First-principles data

formula  symmetry  system  method  remark  result
MgZn2S3  I-4m2  +2.25% shear strain between [001] and [110]  HSE06  -  computed lowest direct bandgap 3.616 eV
Ag₂InBS₄  I4̄  +3% (001) biaxial strain, out-of-plane dimension fixed  PBEsol  doubtful  static dielectric constant ε0 12